{"compound": "Ti₃NbMoSi₃", "space_group": "#99", "system": "on the lattice of Ti3NbMoAl3", "method": "DFT (PBEsol)", "magnetic moment per atom [μ_B/atom]": 0.1}
{"compound": "Ti₃MnFe₂", "space_group": "#123", "system": "at 8 GPa", "method": "DFT (r2SCAN)", "average volume per atom [A^3/atom]": 12}
{"compound": "Rb2SeCl4I2", "space_group": "I4/mmm", "method": "r²SCAN+D4", "remark": "doubtful", "orientationally averaged effective hole mass (harmonic average) [m0]": 1.790}
{"compound": "Sc₄NiCu₃", "space_group": "#123", "method": "DFT (r2SCAN)", "average DOS within approximately ±0.2 eV of the Fermi level [states/eV per atom]": 0.690}
{"compound": "MoMn₂Al", "space_group": "#225", "system": "-1.5% biaxial strain in the (001) plane", "method": "LDA (VWN)", "average DOS within approximately ±0.2 eV of the Fermi level [states/eV per atom]": 1.352, "average electron speed at the Fermi level [10⁵ m/s]": 1.808, "max. atomic spin moment m_s [μ_B]": 0.000}
{"compound": "dibarium germanate", "space_group": "#139", "system": "+2% uniaxial strain along [001]", "method": "MACE-MPA-0 (machine-learned potential)", "lowest zone-center optical phonon frequency (negative if imaginary) [cm^-1]": 94.96}
{"compound": "CdAg₆Al", "space_group": "#187", "method": "MACE-MPA-0 (machine-learned potential)", "remark": "without LO-TO splitting", "top zone-centre optical mode [cm^-1]": 176}
{"compound": "Y3LuCo4", "space_group": "Cm", "system": "at 2.5 GPa", "method": "DFT (r2SCAN)", "longest Co bond length in the first coordination shell [Å]": 2.198, "ΔV/V_0 [%]": -3.002}